FrRb2Au3Sb2 (R-3m) by r2SCAN+rVV10 => rms displacement at 298 K (Fr, c) 0.191 Å, rms displacement at 298 K (Fr, perpendicular to c) 0.162 Å, rms displacement at 298 K (Rb, c) 0.146 Å, rms displacement at 298 K (Rb, perpendicular to c) 0.166 Å, rms displacement at 298 K (Au, c) 0.167 Å, rms displacement at 298 K (Au, perpendicular to c) 0.192 Å
Sn$_{3}$In$_{2}$S$_{7}$ (P2$_{1}$/m, no. 11), electrons in the conduction band by r2SCAN + spin-orbit coupling (remark: The undoped crystal's own electrons and holes change the coefficient by 10 μV/K or more up to 10¹⁸ per cm³ at 600 K and up to 10¹⁹ at 900 K, and the second set's often at heavier doping and lower temperature too. Those values hang on the gap, and on giving electrons and holes the same relaxation time. r2SCAN usually makes a gap too narrow. HSE06 gives these bands a gap of 1.02 eV) => Seebeck coefficient at 300 K (doping 1e+18 per cm³) -539 μV/K, Seebeck coefficient at 300 K (doping 1e+19 per cm³) -342 μV/K, Seebeck coefficient at 300 K (doping 1e+20 per cm³) -160 μV/K, Seebeck coefficient at 300 K (doping 1e+21 per cm³) -41 μV/K
ZnCdSeS (R3m, no. 160) by HSE06 + spin-orbit coupling => undoped Seebeck coefficient (900 K) -567 μV/K
ZnCd$_{4}$Se$_{5}$ (R3m, no. 160) by r2SCAN+rVV10 and r2SCAN => strongest Raman line 131 cm-1, strongest Raman line percent of area 24, strongest Raman line efficiency 55 ×10⁻⁹ per cm per sr, total Raman efficiency 230 ×10⁻⁹ per cm per sr, mean electronic permittivity 6.55
La2BiInO7 (Imma), at 300 K by r2SCAN => median free path (heat carriers) 66 nm, median speed (heat carriers) 2.8 km/s, median lifetime (heat carriers) 22 ps
barium tetragermanate (BaGe$_{4}$O$_{9}$) (P321, no. 150) by r2SCAN => rms displacement at 298 K (Ba, c) 0.116 Å, rms displacement at 298 K (Ba, perpendicular to c) 0.089 Å, rms displacement at 298 K (Ge, c) 0.065 Å, rms displacement at 298 K (Ge, perpendicular to c) 0.069 Å, rms displacement at 298 K (O, c) 0.091 Å, rms displacement at 298 K (O, perpendicular to c) 0.088 Å
Sb$_{4}$Te$_{3}$Se$_{3}$ (Cm, no. 8), hole carriers by r2SCAN + spin-orbit coupling (remark: The undoped crystal's own electrons and holes change the coefficient by 10 μV/K or more up to 10¹⁸ per cm³ at 300 K, up to 10¹⁹ at 600 K and up to 10²⁰ at 900 K, and the second set's often at heavier doping and lower temperature too. Those values hang on the gap, and on giving electrons and holes the same relaxation time. r2SCAN usually makes a gap too narrow. HSE06 gives these bands a gap of 0.06 eV) => Seebeck coefficient at 300 K (doping 1e+18 per cm³) 95 μV/K, Seebeck coefficient at 300 K (doping 1e+19 per cm³) 111 μV/K, Seebeck coefficient at 300 K (doping 1e+20 per cm³) 120 μV/K, Seebeck coefficient at 300 K (doping 1e+21 per cm³) 27 μV/K
spinel ZnY$_{2}$Se$_{4}$, hole carriers by HSE06 + spin-orbit coupling => highest power factor over relaxation time (300 K) 6.0 ×10¹⁰ W/(m K² s), highest power factor over relaxation time (600 K) 16 ×10¹⁰ W/(m K² s), highest power factor over relaxation time (900 K) 28 ×10¹⁰ W/(m K² s)
BaCoC$_{2}$O$_{6}$ (P$\bar{1}$, no. 2) by r2SCAN+U => net magnetic moment 0.00 μB per atom
lanthanum copper oxyselenide (LaCuOSe) (P4/nmm, no. 129) by r2SCAN + spin-orbit coupling => undoped Seebeck coefficient (900 K) -361 μV/K
BiTeSe (C2/m) by HSE06 + spin-orbit coupling => undoped carriers of each sign (300 K) 9.9e+15 per cm³, undoped carriers of each sign (600 K) 1.2e+18 per cm³, undoped carriers of each sign (900 K) 9.4e+18 per cm³
Al$_{2}$SiSe (I$\bar{4}$2d, no. 122), hole carriers by r2SCAN + spin-orbit coupling => Seebeck coefficient at 900 K (doping 1e+18 per cm³) 765 μV/K, Seebeck coefficient at 900 K (doping 1e+19 per cm³) 568 μV/K, Seebeck coefficient at 900 K (doping 1e+20 per cm³) 371 μV/K, Seebeck coefficient at 900 K (doping 1e+21 per cm³) 181 μV/K